Computed values

KOsOBr4 (C2/m) by r2SCAN+rVV10 => convex hull distance ΔE_hull 4 meV/atom, cohesive energy E_c 3.53 eV/atom, density 5.35 g/cm^3
K3Na2IrO6 (C2/m) by DFT-r2SCAN => Ir 5d PDOS at E_F (states/eV/Ir atom) 2.20, O 2p PDOS at E_F (states/eV/O atom) 0.68
Pd4Sb (Cmmm) by DFT-r2SCAN => mean Bader basin volume V_Bader of Pd 17.4 Å^3, mean Bader basin volume V_Bader of Sb 17.7 Å^3
CoS6F2 (P-1) by r2SCAN+rVV10 => stiffness coefficient c44 21.7 GPa, stiffness coefficient c55 9.2 GPa, stiffness coefficient c66 11.1 GPa, stiffness coefficient c14 4.1 GPa, stiffness coefficient c15 -7.1 GPa, stiffness coefficient c16 -1.5 GPa